## wurtzite GaN (P63mc), In on Ga's site next to a vacancy of N, net spin 1 μB at charge +2 and 0 μB at charge +1
r²SCAN results
remark: one charge would lose its carrier to a band; from an extrapolated curve; such barriers missed their lab check, and real ones can be far lower
Marcus capture barrier (electron capture at charge +2): 1.91 eV
Marcus capture barrier (hole capture at charge +1): 0.44 eV

## reaction AlH(Me-amd)* → AlH* + Me-amd* on Al-terminated RuAl(100), Me-amd: N,N'-dimethylacetamidinate
harmonic transition-state theory on RPBE//rev-vdW-DF2 results
log10 of the forward rate constant in s⁻¹ (200 °C): 11.4
log10 of the forward rate constant in s⁻¹ (300 °C): 11.6
log10 of the forward rate constant in s⁻¹ (400 °C): 11.8
log10 of the backward rate constant in s⁻¹ (300 °C, per site at unit coverages): 7.6

## H2O(ads) on a-HfO2, OH site density 6.7 /nm², adsorbed as the whole molecule, 0.84 per square nanometre
r2SCAN+rVV10 results
remark: one small patch, and a learned potential made the glass
shortest bond from adsorbate O to surface Hf: 2.33 Å
shortest hydrogen bond (O-H···O, from the adsorbate's H to the acceptor): 1.71 Å
largest change in O-H bond length on adsorption: 0.036 Å

## amorphous indium gallium zinc oxide with an atomic ratio of In:Ga:Zn = 1:2:1, O atom (bonded to 2 In and 2 Zn; 3.59 Å from the defect) at interstitial H (charge -1; as H on metal; nearest metals Zn at 1.8 Å, In at 1.9 Å, Zn at 2.8 Å, Ga at 3.0 Å and Zn at 3.2 Å)
HSE06 on r2SCAN geometries results
remark: such values missed their lab check; a learned potential made the glass; usually not the lowest form at this charge; includes a lasting rearrangement of the glass
quadrupole coupling C_Q of ¹⁷O: -1.72 MHz

## ZrO2 in the polar orthorhombic Pca2_1 phase, ε_biax = +3%, (001) film, monodomain, axes: 1 long, 3 along P (P = 0 in fluorite)
r2SCAN+rVV10 results
remark: not checked against measurements
piezoelectric constant d33,f of a clamped film (along its normal): -7.84 pm/V

## N occupying the oxygen site in amorphous 2:1:2 In-Ga-Zn oxide, O site with d(O–Ga) = 1.90 Å and d(O–Zn) = 2.05, 2.05, 2.05 Å in the defect-free cell
HSE06 results
remark: a learned potential made the glass; not checked against measurements, and a related check on crystals missed; one site in one model
reaction energy of filling the O vacancy (negative if favourable) (from ½N2, charge 0 when empty and -1 when filled, Fermi level at the conduction band minimum): -0.09 eV
reaction energy of filling the O vacancy (negative if favourable) (from ½N2, charge +2 when empty and -1 when filled, Fermi level at the conduction band minimum): 0.82 eV

## loss of one H atom from adsorbed CNH2 to the Ni(111) surface, leaving CNH* and H*
harmonic transition-state theory on optB88-vdW//rev-vdW-DF2 results
remark: the same calculation in rev-vdW-DF2 missed its lab check on barriers
log10 of the forward rate constant in s⁻¹ (200 °C): -0.7
log10 of the forward rate constant in s⁻¹ (300 °C): 1.6
log10 of the forward rate constant in s⁻¹ (400 °C): 3.2
log10 of the backward rate constant in s⁻¹ (300 °C, per site at unit coverages): 1.1

## amorphous Ga2O3 (a-Ga2O3), Ga atom (neighbours O at 1.83, 1.85, 1.86 and 1.88 Å; nearest metal Ga at 2.94 Å; 3.86 Å from the defect) at an O vacancy holding two H (charge +1; as one H on metal and a hydroxyl; the missing O was bonded to 3 Ga; nearest metals Ga at 1.9 Å, Ga at 1.9 Å, Ga at 2.5 Å, Ga at 3.3 Å and Ga at 3.5 Å)
r²SCAN results
remark: a learned potential made the glass; this form is never the stable one in HSE06
net s spin on the atom (in its PAW sphere): 0.006 electrons
net p spin on the atom (in its PAW sphere): 0.004 electrons
net d spin on the atom (in its PAW sphere): 0.001 electrons

## Ru(0001), with a quarter layer of O in hcp hollows (2×2), C atom (in C7H9; bonded to H and 2 C, and to Ru of the surface; C-C 1.46 Å, C-surface Ru 2.15 Å) of the adsorbed product of the step Ru(EtCp)2 → Ru(EtCp)* + EtCp*, coverage 0.99 per nm²
RPBE ΔSCF on r2SCAN+rVV10 geometries results
remark: its lab check passed, but had no case like this; the product may have lower forms
core-level C 1s binding energy (from the Fermi level, calibrated to one measured line): 283.71 eV

## C54 TiSi2(001) with one adsorbed Al atom per cell, 157 Å² surface cell, with a the shortest axis and c the longest
LAK + Boltzmann transport results
remark: the same calculation in r2SCAN missed its lab check on pure metals; the bare face reconstructs in this cell
diffuseness 1 - p of electron scattering (share of drift momentum lost, 0 if specular): 0.492
added resistivity times thickness per surface of a thick film (averaged over current directions): 8.06 μΩ cm nm
added resistivity times thickness per surface of a thick film (current along [100]): 8.58 μΩ cm nm
added resistivity times thickness per surface of a thick film (current along [010]): 7.52 μΩ cm nm
diffuse-scattering cross-section per defect: 35.4 Å²
rise in resistivity times thickness over the clean surface's, scaled to one defect per nm²: 5.80 μΩ cm nm

## orthorhombic antipolar Hf0.5Zr0.5O2 (space group No. 61, Pbca) containing calcium on 6.25% and niobium on 12.5% of its cation sites, zero pressure, one Hf13Zr13Nb4Ca2O64 SQS
LDA results
remark: not checked against measurements
calculated band gap (counting any defect levels): 2.7 eV

## a-In-Zn-O (cation ratio In:Zn = 2:1), O atom (bonded to 1 In and 3 Zn; 3.34 Å from the defect) at an O vacancy holding one H (charge -1; as H on metal; the missing O was bonded to 3 In and 1 Zn; nearest metals Zn at 1.8 Å, In at 1.8 Å, In at 2.2 Å, Zn at 2.9 Å and In at 3.2 Å)
HSE06 on r2SCAN geometries results
remark: such values missed their lab check; a learned potential made the glass; it may ionize in a larger cell; metals trap two of the electrons, and in HSE06 such forms are almost never as stable as charge +1
quadrupole coupling C_Q of ¹⁷O: 1.51 MHz

## an extra Ag atom in amorphous SiO2, charge +1, mean over cells
RPA on r2SCAN's orbitals results
remark: not checked against measurements; a learned potential made the glass; from 1 of 4 cells
change from r2SCAN in the barrier to migrate 10 Å from its lowest site: 0.05 eV

## dissociation of adsorbed CH3CH(CH3)NH2 into CH3CH(CH3)NH* and H* on Al-terminated θ-CuAl2(001)
rev-vdW-DF2 results
remark: this method missed its lab check
activation barrier from the adsorbed reactant: 0.88 eV
energy of the transition state relative to the gas-phase reactant: -0.29 eV

## Si–Si bond-breaking reaction between liquid water and an edge SiHF-Si unit of the H-saturated Si10 cage representing a silicon (100) facet, in neat water with 3 additional explicit waters, associative route
PBE0-D3(BJ)/SMD//B3LYP-D4 results
remark: this method missed its lab check; the change with temperature is unreliable
log10 of the Eyring rate per bond in s⁻¹ (80 °C, in pure water): 0.5
log10 of the Eyring rate per bond in s⁻¹ (160 °C, in pure water): 1.3

## ordered Ga0.125Al0.875N (Cm, no. 8), C interstitial, ordered phase of the alloy
DD-RSH-CAM results
remark: a lower state may be missing; this method missed its lab check
transition level above valence band (0/-1): 4.13 eV
transition level below conduction band (0/-1): 1.86 eV
transition level above valence band (-1/-2): 5.09 eV
transition level below conduction band (-1/-2): 0.90 eV